Crystal & Space group & Theory & Remark & Result & expt. \\
\hline
2H-WSe2 & P63/mmc & GFN1-xTB (tight binding) & - & calculated band gap 1.35 eV & band gap 1.2 eV (2H, bulk, indirect) \\
InGaS3 & C2/m & DFT (r2SCAN) & doubtful & hole mass (harmonic mean over directions) 1.022 m_e & - \\